compound & symmetry & system & theory & valence band maximum below the vacuum level [eV] \\
\hline
Al2AsSb & P3m1 & (11-20) surface, 6.3 Å film & r2SCAN & 5.4 \\
BaYCuSe$_{3}$(010) surface & P2$_{1}$/m & slab thickness = 8.2 Å & r2SCAN & 4.8 \\